Cs2Pb2Cl3Br3 in No. 115, +1% equibiaxial strain in (001); DFT (PBE); out-of-plane strain ε_⊥ for the (001) orientation -0.314 %
SnSi5C6 in No. 156; SevenNet-0 (machine-learned potential); cell volume per atom 11.5 Å³ per atom